{"formula": "tetragonal Ta₅W₄", "sg": "I4/mmm, No. 139", "xc": "HSE06", "calculated band gap [eV]": 0.00}
{"formula": "tetragonal ordered Ti₂Ge₀.₅Si₀.₅", "sg": "P4/mcc, No. 124", "xc": "HSE06", "calculated band gap [eV]": 0.00}
{"formula": "tetragonal Sc₄Ge₂N", "sg": "I4/mmm, No. 139", "xc": "HSE03", "calculated band gap [eV]": 0.00}
{"formula": "tetragonal Ag₃Cu", "sg": "P4/nmm, No. 129", "case": "(101) slab, slab thickness = 8.4 Å", "xc": "mTASK", "calculated band gap [eV]": 0.00}
{"formula": "cubic Ta₂NbRu", "sg": "Fm-3m, No. 225", "xc": "HSE06", "calculated band gap [eV]": 0.00}
{"formula": "tetragonal Ti₂VFe", "sg": "P4/mmm, No. 123", "case": "(110) slab, slab thickness = 6.2 Å", "xc": "r2SCAN", "remark": "doubtful", "calculated band gap [eV]": 0.00}
{"formula": "NbNi6In", "sg": "P4/mmm", "xc": "WC", "calculated band gap [eV]": 0.00}
{"formula": "orthorhombic La₅NiTe₂", "sg": "Pbam, No. 55", "xc": "HSEsol", "calculated band gap [eV]": 0.00}
{"formula": "tetragonal Ta₂Si", "sg": "I4/mcm, No. 140", "case": "(100) slab, slab thickness = 12.3 Å", "xc": "HSE06", "calculated band gap [eV]": 0.00, "measured": "bulk Ta2Si (I4/mcm): band gap 0 eV (metallic, no gap)"}
{"formula": "SrPO3F", "sg": "P21/c", "xc": "PBEsol", "calculated band gap [eV]": 5.50}
{"formula": "CaIn3Bi2", "sg": "C2/c", "case": "(100) surface, 10.6 Å film", "xc": "HISS", "calculated band gap [eV]": 0.00}
{"formula": "monoclinic Pd₈ZnIn₂", "sg": "C2/m, No. 12", "case": "(110) slab, slab thickness = 11.7 Å", "xc": "HSE06", "calculated band gap [eV]": 0.00}
{"formula": "tetragonal VNbO₄", "sg": "I4₁/a, No. 88", "xc": "HISS", "calculated band gap [eV]": 3.43}
{"formula": "ZrCoBC", "case": "slab cut parallel to the (100) plane, ~10 Å thick, indexed on the ordered crystal's axes", "xc": "HSE06", "calculated band gap [eV]": 0.00}
{"formula": "monoclinic Ca₂In₂Bi₃", "sg": "C2/m, No. 12", "case": "(100) slab, slab thickness = 8.1 Å", "xc": "HSE03", "calculated band gap [eV]": 0.00}
{"formula": "trigonal Te", "case": "(0001) slab, slab thickness = 7.9 Å", "xc": "BLYP", "calculated band gap [eV]": 0.00, "measured": "bulk Te (P3121): band gap 0.33 eV (0 K, direct)"}
{"formula": "orthorhombic TaRhSi", "sg": "Pnma, No. 62", "case": "(100) slab, slab thickness = 9.5 Å", "xc": "HSE06", "calculated band gap [eV]": 0.00}
{"formula": "triclinic InGaAl₄P₆", "sg": "P1, No. 1", "xc": "GW (G0W0@r2SCAN)", "calculated band gap [eV]": 2.49}
{"formula": "trigonal Sr₂CN₂F₂", "sg": "P-3m1, No. 164", "case": "(11-20) slab, slab thickness = 6.0 Å", "xc": "r2SCAN", "calculated band gap [eV]": 3.06}
{"formula": "cubic TiRuIrAl", "sg": "F-43m, No. 216", "xc": "r2SCAN", "calculated band gap [eV]": 0.34}
{"formula": "rhombohedral RbNbCl₆", "sg": "R-3m, No. 166", "case": "(11-20) slab, slab thickness = 14.4 Å", "xc": "HSE12s", "calculated band gap [eV]": 3.32}
{"formula": "tetragonal UOS", "sg": "P4/nmm, No. 129", "case": "(100) slab, slab thickness = 3.7 Å", "xc": "HSE06", "remark": "doubtful", "calculated band gap [eV]": 2.37}
{"formula": "ScPdP", "sg": "P-62m", "xc": "HSE06", "calculated band gap [eV]": 0.00}
{"formula": "triclinic Ti₁₃Ni₂", "sg": "P-1, No. 2", "case": "(010) slab, slab thickness = 12.8 Å", "xc": "HSE06", "calculated band gap [eV]": 0.00}